DFT results

Task: estimate the DFT-HSE06 result for a neutral Cu-on-Zr antisite (next to 3 C) in Zr4CuC2 (Cmcm) (28-atom cell).
Answer: N(E) within ~0.4 eV of EF 0.473 states/eV per atom

Q: What does DFT-PBEsol give for a Ga substitutional on Al (Ga_Al) (site 1 of 6) in TaNb₃Al₁₂ (P2/m) (sublattice concentration 1/24)?
A: The N(E) within ~0.4 eV of EF is 0.174 states/eV per atom.

Task: estimate the DFT-PBEsol result for a Ti substitutional on Ta (Ti_Ta) (site 3 of 3) in Ta₅NbN₃ (R3) (sublattice concentration 1/20).
Answer: N(E) within ~0.4 eV of EF 0.404 states/eV per atom

Task: estimate the MGGAC result for VSnGe (P3₂12).
Answer: N(E) within ~0.4 eV of EF 0.379 states/eV per atom, spin polarization near EF -13.27 % and maximum local spin moment 1.161 μB

Q: What does DFT-r2SCAN give for a neutral vacant Ba site (Va_Ba) in Ba₂MgPtO₆ (Fm3̄m) (supercell of 30 atoms)?
A: The N(E) within ~0.4 eV of EF is 0.708 states/eV per atom.

Task: estimate the r2SCAN+SOC result for Ba₈Pt₂Pd₃ (C2/m).
Answer: N(E) within ~0.4 eV of EF 0.523 states/eV per atom

Q: What does DFT-PBEsol give for Fe₁₅Pd (Pm3̄m)?
A: The N(E) within ~0.4 eV of EF is 0.958 states/eV per atom, the spin polarization near EF is 14.25 % and the maximum local spin moment is 2.402 μB.

Task: estimate the optPBE-vdW result for NbTi5O12 (C2/m).
Answer: N(E) within ~0.4 eV of EF 0.463 states/eV per atom

Q: What does DFT-PBEsol give for AuAgBiSe₃ (P2₁/m)?
A: The N(E) within ~0.4 eV of EF is 0.393 states/eV per atom.

Q: What does DFT-r2SCAN give for a Zn substitutional on Mn (Zn_Mn) (site 1 of 2) in Mn₃Co₄Si (I4/mmm) (sublattice concentration 1/12)?
A: The N(E) within ~0.4 eV of EF is 0.637 states/eV per atom, the spin polarization near EF is 41.50 %, the total spin magnetic moment of the cell is 49.51 μB and the maximum local spin moment is 3.223 μB.

Q: What does DFT-HSE06 give for Al substituting for Si in Ta2Ni2GeSi (Pmc21) (1 in 4)?
A: The N(E) within ~0.4 eV of EF is 0.410 states/eV per atom.

Q: What does AM05 give for La₂PSe (C2/c)?
A: The N(E) within ~0.4 eV of EF is 0.406 states/eV per atom.